Calculated properties

## Ge, germanium interstitial, at the measured lattice, charge 0, atom: Ge with 7 Ge at 2.43 to 3.02 Å, part of the defect
r²SCAN ΔSCF results
remark: such values missed their lab check; one k-point can split like atoms by about 0.3 eV
Ge 2p BE shift vs. pristine crystal: -0.29 eV
initial-state term of ΔEB(Ge 2p) (defective minus perfect crystal): -0.19 eV
ΔEB(Ge 2p) due to final-state effects (vs. the pristine host): -0.10 eV